DFT results

SnSb₂O₆ (R3, no. 146), ordering with R3 symmetry, 80% of pairs unlike; GGA-PBEsol; E_rel (reference: R3 ordering, 50% unlike pairs): 0.010 meV per atom